Computed values

When the H_i–As_Si complex in low quartz (O2Si) (μ_tot(q = -1) = 1 μB, μ_tot(q = -2) = 0 μB, q = -1 in a metastable atomic configuration) is calculated with DD-r2SCAN (remark: one charge is never the lowest (negative U); the pair isn't bound at some charges; one vibration describes it poorly; such values missed their lab check), the Huang–Rhys factor in charge state -1, starting from the geometry of charge state -2 is 60, the energy of the effective phonon mode at charge -1, 1D configuration coordinate for the -1/-2 transition is 32 meV, the Huang–Rhys factor in charge state -2, starting from the geometry of charge state -1 is 87, the energy of the effective phonon mode at charge -2, 1D configuration coordinate for the -1/-2 transition is 22 meV and the photoluminescence linewidth at 0 K for recombination of a valence-band hole with the defect in charge state -2 is 0.63 eV. When S_O in alpha-Al2O3 (μ_tot(q = +3) = 1 μB, μ_tot(q = +2) = 0 μB, q = +2 in a metastable atomic configuration) is calculated with DD-r2SCAN (remark: it has rearranged away from the named sites; one charge is never the lowest (negative U); one vibration describes it poorly; such values missed their lab check), the Huang–Rhys factor in charge state +3, starting from the geometry of charge state +2 is 62, the energy of the effective phonon mode at charge +3, 1D configuration coordinate for the +3/+2 transition is 28 meV, the Huang–Rhys factor in charge state +2, starting from the geometry of charge state +3 is 78, the energy of the effective phonon mode at charge +2, 1D configuration coordinate for the +3/+2 transition is 34 meV and the PL FWHM (0 K, electron capture, initial charge +3) is 0.66 eV. When Ge_N in wurtzite GaN [P63mc] (μ_tot(q = +4) = 1 μB, μ_tot(q = +3) = 2 μB, q = +4 in a metastable atomic configuration) is calculated with r²SCAN (remark: it has rearranged away from the named sites; one charge is never the lowest (negative U); the same atoms are lower as another defect; the spin is unsure; a lower electronic state was found; one vibration describes it poorly; one charge would lose its carrier to a band; such values missed their lab check), the Huang–Rhys factor in charge state +4, starting from the geometry of charge state +3 is 26, the energy of the effective phonon mode at charge +4, 1D configuration coordinate for the +4/+3 transition is 18 meV, the Huang–Rhys factor in charge state +3, starting from the geometry of charge state +4 is 78, the energy of the effective phonon mode at charge +3, 1D configuration coordinate for the +4/+3 transition is 22 meV and the PL FWHM (0 K, electron capture, initial charge +4) is 0.39 eV. We ran HSE06 on the F_i–Au_Si complex in diamond cubic Si [Fd-3m] (spin magnetic moments of 2 and 1 μB in charge states 0 and -1, respectively) (remark: it has rearranged away from the named sites; the spin is unsure; one vibration describes it poorly; such values missed their lab check) and found that its Huang–Rhys factor in charge state 0, starting from the geometry of charge state -1 is 24, its energy of the effective phonon mode at charge 0, 1D configuration coordinate for the 0/-1 transition is 10 meV, its Huang–Rhys factor in charge state -1, starting from the geometry of charge state 0 is 20, its energy of the effective phonon mode at charge -1, 1D configuration coordinate for the 0/-1 transition is 8 meV, its PL FWHM (0 K, electron capture, initial charge 0) is 0.06 eV and its photoluminescence linewidth at 0 K for recombination of a valence-band hole with the defect in charge state -1 is 0.07 eV. We ran r²SCAN on the H_i–P_Si complex in beta-N4Si3 (μ_tot(q = +2) = 0 μB, μ_tot(q = +1) = 1 μB, q = +2 in a metastable atomic configuration) (remark: a lower electronic state was found; it has rearranged away from the named sites; one charge is never the lowest (negative U); the pair isn't bound at some charges; one vibration describes it poorly; from an extrapolated curve; such values missed their lab check) and found that its Huang–Rhys factor in charge state +1, starting from the geometry of charge state +2 is 40. We ran HISS on Cd on Hf's site in monoclinic HfO2 [P21/c] (net spin 0 μB at charge 0 and 1 μB at charge -1) (remark: a lower electronic state was found; one charge is never the lowest (negative U); one vibration describes it poorly; from an extrapolated curve; such values missed their lab check) and found that its Huang–Rhys factor in charge state -1, starting from the geometry of charge state 0 is 160. We ran DD-r2SCAN on N on Al's site in wurtzite AlN [P63mc] (net spin 1 μB at charge -3 and 0 μB at charge -4, in a metastable form at charge -3) (remark: an unsure charge correction; one vibration describes it poorly; such values missed their lab check) and found that its Huang–Rhys factor in charge state -3, starting from the geometry of charge state -4 is 33, its energy of the effective phonon mode at charge -3, 1D configuration coordinate for the -3/-4 transition is 47 meV, its Huang–Rhys factor in charge state -4, starting from the geometry of charge state -3 is 22, its energy of the effective phonon mode at charge -4, 1D configuration coordinate for the -3/-4 transition is 51 meV and its photoluminescence linewidth at 0 K for recombination of a valence-band hole with the defect in charge state -4 is 0.45 eV. We ran HSE06 on the O_i–H_i complex in GaInO4Zn [P2/m] (cation-ordered cell, M = 0 μB at charge +1, M = 1 μB at charge 0, metastable structure in charge state +1) (remark: a lower electronic state was found; one charge is never the lowest (negative U); one vibration describes it poorly; from an extrapolated curve; such values missed their lab check) and found that its Huang–Rhys factor in charge state 0, starting from the geometry of charge state +1 is 120. We ran HISS on V_Zr in HfO4Zr [Pc] (μ_tot(q = -2) = 0 μB, μ_tot(q = -3) = 1 μB, q = -2 in a metastable atomic configuration) (remark: a lower electronic state was found; one charge is never the lowest (negative U); one vibration describes it poorly; such values missed their lab check) and found that its Huang–Rhys factor in charge state -2, starting from the geometry of charge state -3 is 70, its energy of the effective phonon mode at charge -2, 1D configuration coordinate for the -2/-3 transition is 43 meV and its energy of the effective phonon mode at charge -3, 1D configuration coordinate for the -2/-3 transition is 29 meV. We ran DD-r2SCAN on Os_Zr in m-O2Zr (μ_tot(q = -2) = 0 μB, μ_tot(q = -3) = 1 μB, q = -2 in a metastable atomic configuration) (remark: a lower electronic state was found; one charge is never the lowest (negative U); one vibration describes it poorly; such values missed their lab check) and found that its Huang–Rhys factor in charge state -2, starting from the geometry of charge state -3 is 89, its energy of the effective phonon mode at charge -2, 1D configuration coordinate for the -2/-3 transition is 21 meV and its energy of the effective phonon mode at charge -3, 1D configuration coordinate for the -2/-3 transition is 21 meV. When H_i in sinoite (N2OSi2) (spin magnetic moments of 1 and 0 μB in charge states 0 and -1, respectively) is calculated with HISS (remark: one charge is never the lowest (negative U); one vibration describes it poorly; such values missed their lab check), the Huang–Rhys factor in charge state 0, starting from the geometry of charge state -1 is 50, the energy of the effective phonon mode at charge 0, 1D configuration coordinate for the 0/-1 transition is 51 meV, the Huang–Rhys factor in charge state -1, starting from the geometry of charge state 0 is 22, the energy of the effective phonon mode at charge -1, 1D configuration coordinate for the 0/-1 transition is 106 meV and the photoluminescence linewidth at 0 K for recombination of a valence-band hole with the defect in charge state -1 is 0.67 eV.